Q: What does HSEsol give for CdSnAs2 (space group No. 8) (keeping the HgSnAs2 lattice)?
A: The DOS within ~0.2 eV of EF is 0.066 states/eV per atom.